Simulation summary

a-InGaZnO4 at a low density of 5.24 g/cm³, In atom (bonded to 5 O at 2.05 to 2.30 Å), defect-free quenched configuration #3 / HSE06 on r²SCAN geometries (remark: such values missed their lab check, which had only other elements; a learned potential made the glass) / quadrupole coupling constant C_Q of ¹¹⁵In: -111 MHz